Computed values

HISS gives an N vacancy with added H and F near the interface of Al2O3 on GaN(0001) (depth 1.5 Å in the GaN, Ga-polar (0001) face against Al2O3, interface 1) (remark: one site in one model; a metastable level in HSE06; its depth differs with its charge; the same calculation in HSE06 missed its lab check) a transition level above valence band of GaN (+3/+2) of 2.91 eV and a transition level above valence band of GaN (+2/+1) of 1.57 eV.
HISS gives a •N≡Ga3 dangling bond with an added F, near the interface of SiO2 on polar-face GaN (depth 1.1 Å in the GaN, N-polar (000-1) face against SiO2, interface 2) (remark: one site in one model; a lower structure may be missing; the passivant doesn't stay bonded at the defect; the defect moves or rebonds away from this site; a nearby site is lower; a lower state of another sort isn't counted; the same calculation in HSE06 missed its lab check) a transition level above valence band of GaN (0/-1) of 1.49 eV.
HISS gives nitrogen vacancy near the interface of (1-100)-oriented GaN with Si3N4 (site in the amorphous Si3N4 film, 5.2 Å off interface 2, CN = 3 (Si)) (remark: one site in one model; one charge is only metastable; the same calculation in HSE06 missed its lab check) a transition level above valence band of GaN (+1/-1) of 4.18 eV and a transition level above valence band of GaN (0/-1) of 4.41 eV.
HISS gives an H interstitial near the interface of fully strained Al0.5Ga0.5N on GaN(0001) (in GaN, 2.7 Å from the Ga-face GaN(0001)/Al0.5Ga0.5N interface (no. 1), bonded to 1 N for q = +1 and 3 Ga for q = -1) (remark: one site in one model; a metastable level in HSE06; the same calculation in HSE06 missed its lab check) a transition level above valence band of GaN (0/-1) of 2.43 eV.
r²SCAN gives interstitial H near the interface of HfO2 on GaN(0001) (1.3 Å into the amorphous HfO2 from interface 1, the Ga face, (0001), of GaN against HfO2, bonded to 1 O at charge +1, bonded to 2 Hf at charge -1) (remark: one site in one model; one charge is only metastable; the H stays a proton, with its electrons on the stack's own atoms; the same calculation in HSE06 missed its lab check) a transition level above valence band of GaN (+1/0) of 3.58 eV.